| crystal | space group | case | experimental value | method | remark | calculated band gap [eV] |
|---|---|---|---|---|---|---|
| AgCdGaTe2Se | Cc | +1.5% biaxial strain in the (100) plane | - | r2SCAN | - | 0.5 |
| Zr4S2Se5Te | P3m1 | - | - | r²SCAN+rVV10 | - | 0.0 |
| ZrCaO<sub>3</sub> | R-3c | on the lattice of SrZrO3 | - | HSE06 | - | 5.3 |
| ZnSe | R-3m | - | ZnSe (F-43m): band gap = 2.6 eV (300 K) | LDA | - | 1.5 |
| La<sub>2</sub>CaSiO<sub>6</sub> | R-3 | - | - | PBEsol | - | 4.3 |
| La3Au3Bi4 | I-43d | at 1 GPa | - | r2SCAN | - | 0.6 |
| CrNiSb<sub>2</sub> | P6<sub>3</sub>/mmc | - | - | HSE06 | not the ground state | 0.0 |
| PbSn4S5 | R-3m | +2.4% uniaxial strain along [0001], other dimensions held | - | HSE06 | - | 0.0 |
| BaMnOsO6 | P312 | -1.5% biaxial strain in the (0001) plane | - | HSEsol | - | 0.0 |
| tetragonal TiCaO<sub>3</sub> | - | +1.5% shear strain between [100] and [001] | unstrained TiCaO3 (perovskite): band gap = 3.5 eV (approximate value) | r²SCAN0 | - | 4.9 |
| FeRuBa<sub>2</sub>O<sub>6</sub> | Fm-3m | +0.75% uniaxial strain along [111] | - | PBEsol | - | 0.0 |
| SrGeP2O8 | C2/m | -2.4% biaxial strain in the (001) plane | - | DD-r²SCANH | - | 8.8 |
| SnSi<sub>3</sub>Te<sub>8</sub> | C2 | - | - | PBE0 | - | 2.2 |
| GaWNbC | Pm | - | - | PBEsol | - | 0.0 |
| GaCuP<sub>2</sub>Se<sub>6</sub> | P-31c | - | - | B3LYP | - | 1.5 |
| MnK<sub>2</sub>GeF<sub>6</sub> | R-3 | spins parallel | - | r²SCAN50 | - | 7.5 |